Computed values

perovskite SrTaNO2 (I4/mcm), +3% biaxial strain in the (100) plane by r²SCAN (remark: doubtful) => conduction-band effective mass 0.43 m₀
Zn4S2SeTe (P3m1, #156) by PBE => conduction-band effective mass 0.11 m₀
ZrSc2SiO7 (Cmc21, #36) by PBE => conduction-band effective mass 3.50 m₀
Zn3S2Se (P3m1, #156), +3% equibiaxial strain in (0001) by optB88-vdW => conduction-band effective mass 0.13 m₀
ordered AlSb0.6As0.4 (I-4m2, #119) by PBE => conduction-band effective mass 0.11 m₀
Hf5SiN8 (I-4, #82) by PBE => conduction-band effective mass 1.55 m₀
Ga2In3P4As (R3m, #160) by PBE+D3 => conduction-band effective mass 0.05 m₀
AgTaS3 (R3c) by PBE => conduction-band effective mass 0.50 m₀
ZnSiN2 (P3m1, #156), +2% [0001] uniaxial strain, lateral dimensions fixed by LDA => conduction-band effective mass 0.26 m₀
TaAlC2 (P63mc, #186) by optB88-vdW => conduction-band effective mass 0.44 m₀
YLuTaNbO8 (P2) by PBEsol => conduction-band effective mass 2.71 m₀
PbF4, 2D sheet by r2SCAN+SOC => conduction-band effective mass 0.99 m₀